Calculated properties

Formula  Case  Method  Remark  D(0 K) [eV]
the gas-phase dissociation GeHFCl2⁺ → GeHFCl⁺ + Cl  -  ωB97M-V//ωB97X-D3(BJ)  not checked against measurements  1.11
reaction BCl2(OH2)⁺(g) → BCl2⁺(g) + H2O(g)  -  ωB97M-V//ωB97X-D3(BJ)  not checked against measurements  1.99
gas-phase dissociation HfCpBr3⁻ → HfCpBr2⁻ + Br  -  ωB97M-V//ωB97X-D3(BJ)  not checked against measurements; a ground state's spin is unsure  4.43
gas-phase dissociation CuF(vtms)⁻ → CuF⁻ + SiMe3(vinyl)  vtms: vinyltrimethylsilane  ωB97M-V//ωB97X-D3(BJ)  not checked against measurements  1.26
unimolecular dissociation pathway MgI(NH2)⁻ → NH2⁻ + MgI in vacuum  -  ωB97M-V//ωB97X-D3(BJ)  not checked against measurements  3.57
gas-phase dissociation Mg(EtCp)⁺ → Mg⁺ + EtCp  -  ωB97M-V//ωB97X-D3(BJ)  not checked against measurements  3.02
the gas-phase dissociation IrBr(CO)2⁻ → Ir(CO)2⁻ + Br  -  ωB97M-V//ωB97X-D3(BJ)  not checked against measurements  3.65
gas-phase dissociation GeMe3(NHtBu)⁺ → GeMe2(NHtBu)⁺ + CH3  -  ωB97M-V//ωB97X-D3(BJ)  not checked against measurements  1.44
gas-phase dissociation PhNO2⁺ → C6H4NO2⁺ (SMILES O=[N+]([O-])c1[c]cccc1) (rearranged) + H  parent molecule: nitrobenzene  ωB97M-V//ωB97X-D3(BJ)  not checked against measurements  2.70
gas-phase dissociation Mo(NtBu)(NH2)2⁻ → Mo(NtBu)(NH2) + NH2⁻  -  ωB97M-V//ωB97X-D3(BJ)  not checked against measurements  3.59
HfO(OH)⁻ + OH dissociation channel of gas-phase HfO(OH)2⁻  -  ωB97M-V//ωB97X-D3(BJ)  not checked against measurements  4.90
COBr⁺ → O⁺ + CBr in the gas phase  -  ωB97M-V//ωB97X-D3(BJ)  not checked against measurements; unsure, as CCSD(T) disagrees  13.12
the gas-phase dissociation Cu(NH2)⁺ → Cu⁺ + NH2  -  ωB97M-V//ωB97X-D3(BJ)  not checked against measurements  2.39
the gas-phase dissociation MoCl2(OH)⁻ → MoCl(OH) + Cl⁻  -  ωB97M-V//ωB97X-D3(BJ)  not checked against measurements  2.42
gas-phase reaction NiHF⁻ → NiH + F⁻  -  ωB97M-V//ωB97X-D3(BJ)  not checked against measurements  2.98
gas-phase dissociation AlMe(OSiMe3)⁺ (rearranged) → AlMe + OSiMe3⁺ (rearranged)  -  ωB97M-V//ωB97X-D3(BJ)  not checked against measurements  3.98
unimolecular dissociation pathway IrCl3(OH)⁻ → OH⁻ + IrCl3 in vacuum  -  ωB97M-V//ωB97X-D3(BJ)  not checked against measurements  5.14
gas-phase dissociation PhNHMe⁺ → C6H6N (SMILES [NH]c1ccccc1) + CH3⁺  parent molecule: N-methylaniline  ωB97M-V//ωB97X-D3(BJ)  not checked against measurements  5.54
the gas-phase dissociation SiH3(iPr-amd)⁺ (rearranged) → SiH3 + iPr-amd⁺ (rearranged)  iPr-amd: N,N'-diisopropylacetamidinato  ωB97M-V//ωB97X-D3(BJ)  not checked against measurements  2.32
gas-phase dissociation InMe(AsH3)⁺ → InMe + AsH3⁺  -  ωB97M-V//ωB97X-D3(BJ)  not checked against measurements  2.89
the gas-phase dissociation MoO2MeCl⁻ → MoO2Me⁻ + Cl  -  ωB97M-V//ωB97X-D3(BJ)  not checked against measurements; a ground state's spin is unsure  4.76
SiClBr2⁺ + H dissociation pathway of isolated SiHClBr2⁺  -  ωB97M-V//ωB97X-D3(BJ)  not checked against measurements  1.03
gas-phase dissociation GeMe2Br2⁻ → GeMe2Br⁻ + Br  -  ωB97M-V//ωB97X-D3(BJ)  not checked against measurements  2.36
gas-phase dissociation tBuNHNH2⁺ → (CH3)2CNHNH2⁺ + CH3  parent molecule: tert-butylhydrazine  ωB97M-V//ωB97X-D3(BJ)  not checked against measurements  1.29